{"compound": "reaction Ti(CH3)2Cp2* → Ti(CH2)(CH3)Cp2* + H* on Si/Ti-terminated Ti5Si3(0001)", "method": "optB88-vdW//rev-vdW-DF2", "remark": "this method puts whole depositions too far uphill; the program warned about an electronic state; a bond is so stretched that an adsorbate may be little more than its pieces; an adsorbate's ring lies on the surface, and has nearly left its metal", "reaction energy (each species adsorbed separately) [eV]": -1.64}
{"compound": "N-vacancy defect near the interface between Al2O3 and Al0.25Ga0.75N(0001)", "system": "0.9 Å into the Al0.25Ga0.75N from interface 2, the N face, (000-1), of Al0.25Ga0.75N against Al2O3, total charge +2, reaction: H in the N vacancy → the vacancy + H on a nearby anion", "method": "r2SCAN + transition-state theory with a kT/h prefactor", "remark": "one path at one site in one model; not checked against measurements", "log10 of the zero-point-corrected forward rate per second (at 125 °C)": -11.8, "log10 of the zero-point-corrected forward rate per second (at 400 °C)": -1.5}
{"compound": "amorphous In-Ga-O with In:Ga = 2:1", "system": "O atom (bonded to 2 In and 2 Ga; 2.63 Å from the defect) at an O vacancy (charge +2; the missing O was bonded to 2 In and 1 Ga; nearest metals Ga at 2.0 Å, In at 2.0 Å, In at 2.5 Å, In at 3.4 Å and In at 3.4 Å)", "method": "HSE06 on r2SCAN geometries", "remark": "such values missed their lab check; a learned potential made the glass", "quadrupole coupling C_Q of ¹⁷O [MHz]": 1.60}
{"compound": "Ir(111)/Pca2_1-Hf0.5Zr0.5O2(111)/Ir(111) junction in short circuit", "system": "6 cation planes thick, ordered alloy, fcc Ir strained to fit the film, abrupt single-domain model, polarization counted from cubic fluorite, with 1/2 O added and 1/2 H added for each outermost cation at its top interface, polarized away from the top interface", "method": "r2SCAN+rVV10", "remark": "not checked against measurements", "out-of-plane electric field in the film (negative if it opposes the polarization) [MV/cm]": -1.7}
{"compound": "a-In–Ga–Zn–O with cation ratio In:Ga:Zn = 3:2:1", "system": "O atom (bonded to 2 In and 1 Ga; to 3 In and 1 Ga without the defect; 2.47 Å from the defect) at interstitial H (charge -1; as H on metal; nearest metals In at 1.8 Å, Ga at 1.9 Å, Ga at 2.3 Å, In at 2.6 Å and Ga at 3.7 Å)", "method": "LAK on r2SCAN geometries", "remark": "such values missed their lab check; a learned potential made the glass; usually not the lowest form at this charge; includes a lasting rearrangement of the glass", "quadrupole coupling C_Q of ¹⁷O [MHz]": 3.69}
{"compound": "amorphous solid Ti45N30O25", "system": "liquid-quenched", "method": "r2SCAN on PBEsol geometries", "remark": "a learned potential made the glass", "rough share of the projected density of states at the Fermi level (on Ti) [%]": 92, "rough share of the projected density of states at the Fermi level (on N) [%]": 4, "rough share of the projected density of states at the Fermi level (on O) [%]": 4}
{"compound": "amorphous Ga-Zn oxide (Ga:Zn = 5:1)", "system": "O atom (bonded to 3 Ga at 1.89 to 1.97 Å), defect-free, quenched sample 4", "method": "LAK on r2SCAN geometries", "remark": "such values missed their lab check; a learned potential made the glass; the sign means little, as η is near 1", "quadrupole coupling C_Q of ¹⁷O [MHz]": -4.18}
{"compound": "polar orthorhombic ZrO2 doped with 3.12% Sr (cation-site basis) with both compensating (1.56%) and uncompensated (3.12%) vacancies on the O sites", "system": "0 GPa, Zr31SrO61 quasirandom supercell, single configuration", "method": "HSE06", "remark": "not checked against measurements", "lattice constant a [Å]": 5.275, "lattice constant b [Å]": 5.061, "lattice constant c [Å]": 5.094}
{"compound": "the second transition state in the aqueous cleavage of the Si-P bond of SiH2(OH)-PH2 (a cluster model of phosphorus-doped silicon) by NH2O⁻", "system": "3 further explicit waters, etchant at 1 mol/L, associative path; at this point: Si-P breaks", "method": "ωB97M-V/SMD//B3LYP-D4", "Si-P Wiberg bond order (bond to the leaving group)": 0.20, "intrinsic atomic orbital charge on the central Si [e]": 1.30, "intrinsic atomic orbital charge on the leaving P [e]": -0.71}
{"compound": "a-In-Mg-O (In:Mg = 5:1) containing an H_i defect", "system": "sample-averaged, Fermi level at the conduction band minimum (n-type limit), ½H2 reference", "method": "HSE06 (relaxed in HSE06)", "remark": "a learned potential made the glass; the activation energy is too high, to judge by measurements on In-Ga-Zn oxides", "lowest formation energy plus long-range migration barrier (charge +1) [eV]": -0.12}
{"compound": "monoclinic Ga2O3", "system": "point defect Mo_{Ga}, charge +2, spin 1/2, on the Ga site with 6 O at a mean 2.00 Å, about Cs symmetry, nucleus: O with 2 Ga at 1.89 to 2.07 Å and 1 Mo at 1.91 Å, 1.91 Å from the atom with the most spin, mean of 2 alike", "method": "HSE06", "principal ¹⁷O hyperfine value (smallest in size) [MHz]": 7.30, "principal ¹⁷O hyperfine value (middle in size) [MHz]": 13.6, "principal ¹⁷O hyperfine value (largest in size) [MHz]": -14.8, "core-polarization part of the isotropic ¹⁷O hyperfine coupling [MHz]": 2.44}
{"compound": "monoclinic ZrO2", "space_group": "P21/c", "system": "Bi on Zr's site, net spin 0 μB at charge +1 and 1 μB at charge 0", "method": "r²SCAN", "remark": "one charge is never the lowest (negative U); the host also self-traps holes; such energies were too low in their lab check", "vertical emission energy if radiative (hole capture at charge 0) [eV]": 0.51, "vertical photoionization energy (hole release from charge +1) [eV]": 2.39}
{"compound": "wurtzite GaN", "space_group": "P63mc", "system": "Ca on Ga's site next to a vacancy of N, charge +1, spin 1/2, about Cs symmetry, nucleus: Ga with 3 N at 1.88 to 1.90 Å, with the most spin, mean of 2 alike", "method": "HSE06", "remark": "the isotropic part lacks core polarization", "isotropic ⁶⁹Ga hyperfine coupling a [MHz]": 107, "axial ⁶⁹Ga hyperfine coupling b (A∥ = a + 2b) [MHz]": 34.9}
{"compound": "SiO2(101) (α-cristobalite, 4.9 single silanols/nm²)", "system": "gain peak (mostly the umbrella of CH3 bonded to C) in the infrared difference spectrum (after less before, reacting groups only, field normal to the surface, 20 cm-1 line width) of the step O-H* + Hf(OiPr)4 → O-Hf(OiPr)3* + iPrOH, cell covering 1.6 square nanometres", "method": "r2SCAN+rVV10", "remark": "not checked against measurements; the product may have lower forms", "infrared intensity gained (per cell, as that of one line of the same height) [km/mol]": 13}
{"compound": "θ-Al2O3", "space_group": "C2/m", "system": "F on O's site next to Mg on Al's site, charge -1, spin 1/2, on the O site with 3 Al at a mean 1.83 Å and the Al site with 6 O at a mean 1.93 Å, about C1 symmetry, nucleus: F with 2 Al at 1.85 to 1.89 Å and 1 Mg at 2.14 Å, part of the defect, 1.89 Å from the atom with the most spin", "method": "PBEsol on HSE06 geometries", "remark": "this charge is never the stable one", "net spin on the atom (in its Voronoi cell) [electrons]": 0.074}
{"compound": "CF4 adsorbed on aminated monoclinic HfO2(001), with 3.8 bridging NH2 and 3.8 bridging OH per nm²", "system": "not dissociated, surface concentration 0.95E14 cm-2", "method": "ωB97M-V//r2SCAN+rVV10", "remark": "not checked against measurements; the surface is metastable, as it has a lower form", "adsorption energy (negative if bound) [eV]": -0.30}